DFT results

Crystal  Symmetry  System  experiment  Functional  Remark  Result
orthorhombic AgAuAl  Fmm2, no. 42  -  -  DFT (r2SCAN)  -  density of states within about 0.4 eV of the Fermi level 0.226 states/eV per atom; energy of mixing from Au2Al and Ag2Al in the I4/mmm structure -28.05 meV/atom
monoclinic Pb2HgO2Cl2  C2/m, no. 12  -  -  DFT (PBEsol)  -  theoretical smallest direct gap 2.343 eV
trigonal AlSiO3(10-10) slab  P-31m, no. 162  16.4 Å slab  -  DFT (PBEsol)  -  surface energy 1.5 J/m²
A15 Ta3Au  -  substitutional cobalt impurity at the gold site, 1/8 substitution  -  hybrid DFT (HSE06)  -  density of states within about 0.4 eV of the Fermi level 0.864 states/eV per atom
triclinic TaVSn2Se8  P-1, no. 2  -  -  HSE06+D3(BJ)  -  volume 23 Å³ per atom
tetragonal Sr3Ga2O6(101) slab  I4/mmm, no. 139  11.3 Å slab  -  MS1  -  electron affinity 3.1 eV
Ba3ZrRu2O9  P63/mmc  Sb substituting for Ru, 1 in 4  -  r²SCAN+D3(BJ)  -  density of states within about 0.4 eV of the Fermi level 0.410 states/eV per atom
tetragonal BaLa2PdO5  P4/mbm, no. 127  substitutional iron impurity at the palladium site, 1/4 substitution  -  hybrid DFT (HSE06)  -  lattice constant a 6.870 Å; lattice constant c 5.923 Å; mean distance from the doped site to its 4 nearest neighbours 1.971 Å; change in volume per atom 0.027 %
trigonal WMo2S3Se3  P3m1, no. 156  -  -  HSE06+D3(BJ)  -  theoretical widest gap near the Fermi level 1.242 eV; theoretical gap between filled and empty levels 1.242 eV
tetragonal CaZrIr4Si4  P4/mmm, no. 123  -  -  DFT (r2SCAN)  -  lattice constant a 4.023 Å; lattice constant c 9.900 Å
tetragonal Li2PbGeSe4(100) slab  I-42m, no. 121  10.3 Å slab  -  optB86b-vdW  doubtful: it includes the strain energy of another functional's geometry  surface energy 0.5 J/m²
bixbyite In2O3  Ia-3  Ge substituting for In (site 1 of 2), 1 in 16  undoped In2O3 (Ia-3): band gap = 2.6 eV  DFT (r2SCAN)  -  theoretical widest gap near the Fermi level 1.534 eV; theoretical gap between filled and empty levels 0.000 eV